DFT results

| crystal | space group | functional | net moment [μB/atom] |
|---|---|---|---|
| AgLiO | #187 | r²SCAN | 0.00 |